compound	space group	case	theory	remark	EA [eV]
silicon	-	(111) face, 12.6-Å-thick slab passivated with hydrogen	DFT (PBEsol)	-	3.87
orthorhombic In<sub>2</sub>GaAs<sub>2</sub>Sb	Imm2	(010) face, 12.9 Å thick layer	WC	-	4.07
NaBiS2	R-3m	(11-20) surface, 4.0 Å film	DFT (PBEsol)	-	2.59
monoclinic lithium metaborate	-	(010) face, 4.4 Å thick layer	DFT (PBEsol)	doubtful: the cell's symmetry or starting geometry may have kept it from a lower structure	2.08
tetragonal NaCuSe	P4/nmm	(100) face, 8.1 Å thick layer	revPBE	-	2.90
Ba2LaNbO6	C2/m	(010) surface, 6.1 Å film	DFT (PBEsol)	-	2.26
monoclinic Al<sub>4</sub>GeO<sub>8</sub>	C2/m	(001) face, 7.6 Å thick layer	HSE06@PBE	-	4.18
CaH2	Fm-3m	(110) surface, 11.4 Å film	r2SCAN meta-GGA	-	1.95
InGaAl2N4(010)	Cm	t_film = 6.5 Å	PBE0@PBE	-	3.43
24H-CdI2	P3m1	sheet, 2 layers	PBE+D3(BJ)	-	3.94
Sn2SeSO8	-	sheet	optB88-vdW	doubtful	4.46
hexagonal CaCuP	P6<sub>3</sub>/mmc	(11-20) face, 6.1 Å thick layer	SCAN	-	3.58
monoclinic Hg<sub>3</sub>ZnSe<sub>2</sub>Te<sub>2</sub>	Cm	(010) face, 10.9 Å thick layer	r2SCAN+rVV10	-	4.44
rhombohedral MnBi<sub>2</sub>Se<sub>2</sub>Te<sub>2</sub>	R3m	free-standing 2D crystal, 2-layer slab	DFT-LDA	doubtful	5.19
Cd2AsCl	R3m	(11-20) surface, 8.8 Å film	PBE+D3(BJ)	-	4.17
orthorhombic KCNS	-	(010) face, 16.4 Å thick layer	r2SCAN meta-GGA	-	1.56